Simulation summary

- LiYS2 [R-3m]: r2SCAN meta-GGA cell volume per atom 20.4 Å³/atom
- monoclinic Fe2 O5 V1 [C2/c]: HSE06 hybrid DFT calculated minimum direct band gap 1.50 eV, D$_{calc}$ 4.13 g/cm³
- Ra3Ba5Pb4 [Pm]: r2SCAN+rVV10 K$_{0}$ 21 GPa
- trigonal B2 Eu1 O6 Zr1 [P$\bar{3}$1c]: r2SCAN meta-GGA D$_{calc}$ 4.89 g/cm³, E$_{hull}$ (compound itself excluded from the hull) 5 meV atom⁻¹, E$_{coh}$ per atom 6.86 eV atom⁻¹
- orthorhombic Ag1 Cd1 Se2 Tl1 [Pnma]: r2SCAN+rVV10 D$_{calc}$ 7.60 g/cm³, E$_{hull}$ (compound itself excluded from the hull) 33 meV atom⁻¹, E$_{coh}$ per atom 2.89 eV atom⁻¹
- orthorhombic H1 Hf1 N1 O1 [Pnma]: r2SCAN+D4 D$_{calc}$ 8.35 g/cm³
- orthorhombic Br3 Ge1 Rb1 [P2$_{1}$2$_{1}$2$_{1}$]: HSE06 hybrid DFT calculated minimum direct band gap 3.88 eV
- CsGaSnTe4 [I222]: r2SCAN meta-GGA cell volume per atom 44.2 Å³/atom
- tetragonal Cu2 Sn1 Ti2 [P4/mbm]: r2SCAN meta-GGA D$_{calc}$ 7.29 g/cm³, E$_{hull}$ (compound itself excluded from the hull) 91 meV atom⁻¹, E$_{coh}$ per atom 4.25 eV atom⁻¹, density of states at the Fermi level 0.77 per eV per atom
- trigonal K4 O4 Te1 W1 [P3m1]: r2SCAN+rVV10 calculated minimum direct band gap 2.66 eV
- cubic Gd1 Pt3 [Pm$\bar{3}$m]: r2SCAN meta-GGA maximum local magnetic moment 7.01 μB, magnetization 0.00 T, absolute value of the spin polarization at E$_{F}$ 0.0 %, energy gain of the FM state over the most stable alternative spin configuration -5 meV per magnetic atom
- trigonal Ag2 Cl6 Pt1 [P$\bar{3}$1m]: DFT-LDA D$_{calc}$ 5.62 g/cm³
- cubic Ge7 Ir3 [Im$\bar{3}$m]: DFT (PBE) cell volume per atom 16.9 Å³/atom
- BaCaSn [P-62m]: DFT (PBE) D$_{calc}$ 4.26 g/cm³, E$_{hull}$ (compound itself excluded from the hull) 35 meV atom⁻¹, E$_{coh}$ per atom 2.97 eV atom⁻¹, density of states at the Fermi level 0.02 per eV per atom
- trigonal Ag1 P2 Sc1 Se6 [P$\bar{3}$1c]: HSE06 hybrid DFT calculated minimum direct band gap 2.47 eV
- tetragonal F1 Ru1 Sn1 Sr1 [P4/nmm]: r2SCAN meta-GGA E$_{form}$ -1.66 eV atom⁻¹
- rhombohedral C5 Ho1 Ta3 W1 [R3m], spin polarization neglected: DFT (PBE) D$_{calc}$ 13.46 g/cm³, density of states at the Fermi level 0.31 per eV per atom
- tetragonal Al1 Cu1 Te2 [I$\bar{4}$2d]: r2SCAN+rVV10 magnetic moment per atom 0.00 Bohr magnetons per atom
- tetragonal K8 Sb1 [I4/mmm]: r2SCAN meta-GGA D$_{calc}$ 1.39 g/cm³, E$_{hull}$ (compound itself excluded from the hull) 98 meV atom⁻¹, E$_{coh}$ per atom 1.19 eV atom⁻¹, density of states at the Fermi level 0.52 per eV per atom
- rhombohedral ordered CoI$_{0.75}$Br$_{2.25}$ [R$\bar{3}$]: r2SCAN+rVV10 E$_{form}$ -0.41 eV atom⁻¹
- tetragonal Br2 Tl1 [I$\bar{4}$2m]: HSE06 hybrid DFT calculated minimum direct band gap 2.87 eV
- triclinic Cl6 I3 P1 [P1]: r2SCAN+D4 D$_{calc}$ 2.98 g/cm³, E$_{hull}$ (compound itself excluded from the hull) 44 meV atom⁻¹
- orthorhombic Cu2 S4 Si1 Zn1 [Pmn2$_{1}$]: HSE06 hybrid DFT calculated minimum direct band gap 2.72 eV; vs experimental value: smallest direct gap = 3.32 eV (wurtz-stannite, 300 K)
- La2SnTe3 [P-4m2]: r2SCAN meta-GGA magnetic moment per atom 0.00 Bohr magnetons per atom